Computed values

With DFT-PBEsol, we obtain for Li3CoO4 (space group #65) (remark: not the ground state) a G_H of 67.71 GPa, an E_VRH of 168.2 GPa, a maximum site-projected spin moment of 1.127 μ_B, a ν_H of 0.242, a polycrystalline longitudinal elastic wave velocity v_l of 7.269 km s⁻¹ and a S-wave velocity of the polycrystalline material of 4.239 km s⁻¹.

With DFT (r2SCAN), we obtain for Cs2Al2P2S (space group #12) a calculated direct gap E_g,dir of 2.435 eV.

Calculations on Ir2Mg3 (space group #164) with BEEF-vdW yield an electronic density of states near the Fermi level (within about 0.2 eV) of 0.927 states/eV per atom.

With DFT (r2SCAN), we obtain for spinel MgSc2Se4 (remark: without LO-TO splitting) a highest-frequency Γ mode without LO–TO splitting of 299 cm-1.

Calculations on Cu4SiGeTe6 (space group #8) with DFT-PBEsol yield a bulk modulus K of 60 GPa.

Calculations on TiCr2SiC4 (space group P3m1) with DFT-PBEsol yield a bulk modulus K of 208 GPa.

Calculations on Sn3O4 (space group #14) with rVV10 yield a lattice parameter a of 8.302 Å, a unit-cell parameter b of 4.963 Å, a unit cell dimension c of 5.874 Å, a calculated density of 5.788 g/cm^3, a mean nearest-neighbour distance of 2.109 Å and a β (conventional cell) of 95.04 degrees.

With DFT (r2SCAN), we obtain for RbLi2F3 (space group #139) a V/N of 12.1 Å³/atom.

With hybrid DFT (HSE06), we obtain for V7Re (space group #139) a V/N of 13.1 Å³/atom.

With DFT (LDA), we obtain for Mg2AsP3 (space group #5) a hole effective mass (harmonic mean over directions) of 0.279 m_0.

Calculations on RhPd (space group #141) with PBEsol+DMFT yield a long-time d-shell moment in the paramagnet (maximum over sites) of 0.250 μ_B, a largest instantaneous d-electron local moment of 1.314 μ_B and a ratio of the quasiparticle effective mass to the band mass of 1.292.

Calculations on LaPO3 (space group #160) with DFT (r2SCAN) (remark: doubtful) yield an average electron effective mass of 2.73 m_0.

Calculations on W2CrSe4Te2 (space group #156) with hybrid DFT (HSE06) (remark: not the ground state; doubtful) yield a calculated E_g of 1.20 eV.

With DFT (r2SCAN), we obtain for Zn4SeS3 (space group P-43m) a calculated density of 4.462 g/cm^3, a mean nearest-neighbour distance of 2.353 Å, a lattice parameter a of 5.457 Å, an average distance from S to its 4 nearest neighbors of 2.343 Å and an average distance from Se to its 4 nearest neighbors of 2.425 Å.

Calculations on Ba3SrAg4Se6 (space group #8) with SevenNet-0 (machine-learned potential) yield a V/N of 28.6 Å³/atom.

With PET-MAD-S 1.6 (machine-learned potential), we obtain for W2IrPt (space group #123) a ΔH_f of -0.24 eV atom⁻¹.